transition-state theory on optB88-vdW//r2SCAN+rVV10 predicts that the reaction C8H17S* + H2O → OctSH + OH* at a full inhibitor layer of 1-octanethiol (bound by OctSH + OH* → C8H17S* + H2O; 4.2 per nm²) on amorphous HfO2 with 6.7 OH per nm² (1.19 nm² cell, gas at 10 Pa) (remark: r2SCAN+rVV10 missed its lab check on layers' densities and losses; one patch of a glass that a learned potential made; the loss may only thin the layer) has a log10 of the site-normalised net rate (s⁻¹) at 150 °C, parallel reactions not considered of -3.2, a log10 of the site-normalised net rate (s⁻¹) at 250 °C, parallel reactions not considered of 1.2, a log10 of the site-normalised net rate (s⁻¹) at 350 °C, parallel reactions not considered of 2.5 and a log10 of the site-normalised net rate (s⁻¹) at 450 °C, parallel reactions not considered of 2.4.
transition-state theory on r2SCAN+rVV10 predicts that the reaction Ru(chd)(CO)3 → Ru(chd)(CO)2* + CO* (Ru(chd)(CO)3 = tricarbonyl(1,3-cyclohexadiene)ruthenium) at a full inhibitor layer of aniline (bound by aniline → C6H6N* + ½ H2; 4.5 per nm²) on clean TiN(100) (1.78 nm² supercell, gas pressure 10 Pa) (remark: not checked against measurements; from a constrained structure, not a true saddle; the final products' energy is unknown; with estimated vibrations) has a log10 of the site-normalised net rate (s⁻¹) at 150 °C, parallel reactions not considered of -51.1, a log10 of the site-normalised net rate (s⁻¹) at 250 °C, parallel reactions not considered of -41.8 and a log10 of the site-normalised net rate (s⁻¹) at 350 °C, parallel reactions not considered of -35.6.
transition-state theory on r2SCAN+rVV10 gives the reaction Hf(NMe2)4 → Hf(NMe2)3* + NMe2* (Hf(NMe2)4 = tetrakis(dimethylamido)hafnium) at a full inhibitor layer of octylphosphonic acid (bound by OctPO3H2 → PC8H18O3* + ½ H2; 5.4 per nm²), less one molecule per cell, on bare W(110) (1.48 nm² cell, gas at 10 Pa) (remark: not checked against measurements; a surface atom is drawn up, over an unknown barrier; from a constrained structure, not a true saddle; the final products' energy is unknown; the inhibitors move aside, over an unknown barrier; the reference layer relaxed to a lower form; with estimated vibrations) a log10 of the site-normalised net rate (s⁻¹) at 150 °C, parallel reactions not considered of -120.0, a log10 of the site-normalised net rate (s⁻¹) at 250 °C, parallel reactions not considered of -98.4 and a log10 of the site-normalised net rate (s⁻¹) at 350 °C, parallel reactions not considered of -83.8.
transition-state theory on rev-vdW-DF2//r2SCAN+rVV10 gives the reaction Ru(tmm)(CO)3 → Ru(tmm)(CO)2* + CO (Ru(tmm)(CO)3 = tricarbonyl(trimethylenemethane)ruthenium) at a full inhibitor layer of (dimethylamino)trimethylsilane (bound by SiMe3(NMe2) → SiMe3(NMe2)*; 0.9 per nm²) on amorphous Al2O3 with a surface F density of 7.2 nm⁻² (1.11 nm² supercell, gas pressure 10 Pa) (remark: not checked against measurements; one patch of a glass that a learned potential made; the slab has a lower form; with estimated vibrations) a log10 of the site-normalised net rate (s⁻¹) at 150 °C, parallel reactions not considered of -13.9, a log10 of the site-normalised net rate (s⁻¹) at 250 °C, parallel reactions not considered of -11.2 and a log10 of the site-normalised net rate (s⁻¹) at 350 °C, parallel reactions not considered of -9.3.
transition-state theory on optB88-vdW//r2SCAN+rVV10 predicts that the reaction Mo(PhEt)2 → C16H19Mo* + H* (by C-H scission; Mo(PhEt)2 = bis(ethylbenzene)molybdenum) on bare Cu(111) slab (1.48 nm² supercell, gas pressure 10 Pa) (remark: r2SCAN+rVV10 missed its lab check on sticking probabilities; a structure isn't fully relaxed; assumes that the H is carried off; crowded by its periodic images; the adsorbed molecule is an ion; the path was followed in a higher electronic state; the saddle may be that of another motion; with estimated vibrations) has a log10 of the site-normalised net rate (s⁻¹) at 150 °C, parallel reactions not considered of -5.2, a log10 of the site-normalised net rate (s⁻¹) at 250 °C, parallel reactions not considered of -1.8, a log10 of the site-normalised net rate (s⁻¹) at 350 °C, parallel reactions not considered of -0.8 and a log10 of the site-normalised net rate (s⁻¹) at 450 °C, parallel reactions not considered of -0.7.
transition-state theory on rev-vdW-DF2//r2SCAN+rVV10 predicts that the reaction O-H* + Ru(EtCp)2 → O-Ru(EtCp)* + EtCpH (Ru(EtCp)2 = bis(ethylcyclopentadienyl)ruthenium) at a full inhibitor layer of phenol (bound by phenol + OH* → C6H5O* + H2O; 4.1 per nm²), less one molecule per cell, on amorphous SiO2 with 4.1 OH per nm² (1.45 nm² cell, gas at 10 Pa) (remark: not checked against measurements; from a constrained structure, not a true saddle; one patch of a glass that a learned potential made; the final products' energy is unknown; the slab has a lower form; with estimated vibrations) has a log10 of the site-normalised net rate (s⁻¹) at 150 °C, parallel reactions not considered of -67.2, a log10 of the site-normalised net rate (s⁻¹) at 250 °C, parallel reactions not considered of -55.0 and a log10 of the site-normalised net rate (s⁻¹) at 350 °C, parallel reactions not considered of -46.6.
transition-state theory on optB88-vdW//r2SCAN+rVV10 gives the reaction [C2H3O2]* + CoCp(CO)2 → [C2H3O2]Co(C5H5)(CO)* + CO (CoCp(CO)2 = dicarbonyl(cyclopentadienyl)cobalt) at a full inhibitor layer of acetic acid (bound by AcOH → C2H3O2* + ½ H2; 7.6 per nm²) on bare Ru(0001) slab (1.57 nm² supercell, gas pressure 10 Pa) (remark: not checked against measurements; its electronic state is in doubt; with estimated vibrations) a log10 of the site-normalised net rate (s⁻¹) at 150 °C, parallel reactions not considered of -22.5, a log10 of the site-normalised net rate (s⁻¹) at 250 °C, parallel reactions not considered of -18.5 and a log10 of the site-normalised net rate (s⁻¹) at 350 °C, parallel reactions not considered of -15.8.
transition-state theory on ωB97M-V//r2SCAN+rVV10 predicts that the reaction Ru(acac)(CO)2* + H2 → RuH(CO)2* + Hacac on amorphous Si3N4 with 4.3 NH2 and 4.3 NH per nm², carrying the product of N-H* + Ru(acac)2(CO)2 → N-Ru(acac)(CO)2* + Hacac (2.33 nm² cell, gas at 10 Pa) (remark: not checked against measurements; its edge-sharing tetrahedra may be unusually reactive; one patch of a glass that a learned potential made; the precursor's own reaction is doubtful; the slab has a lower form) has a log10 of the site-normalised net rate (s⁻¹) at 150 °C, parallel reactions not considered of -5.8, a log10 of the site-normalised net rate (s⁻¹) at 250 °C, parallel reactions not considered of -4.3, a log10 of the site-normalised net rate (s⁻¹) at 350 °C, parallel reactions not considered of -3.2 and a log10 of the site-normalised net rate (s⁻¹) at 450 °C, parallel reactions not considered of -2.5.
transition-state theory on rev-vdW-DF2//r2SCAN+rVV10 gives the reaction MoF6 → MoF4* + F* + F* at a full inhibitor layer of aniline (bound by aniline → C6H6N* + ½ H2; 2.6 per nm²), less one molecule per cell, on bare Mo(110) slab (1.54 nm² supercell, gas pressure 10 Pa) (remark: not checked against measurements; from a constrained structure, not a true saddle; with estimated vibrations) a log10 of the site-normalised net rate (s⁻¹) at 250 °C, parallel reactions not considered of 4.2, a log10 of the site-normalised net rate (s⁻¹) at 400 °C, parallel reactions not considered of 4.1 and a log10 of the site-normalised net rate (s⁻¹) at 550 °C, parallel reactions not considered of 4.1.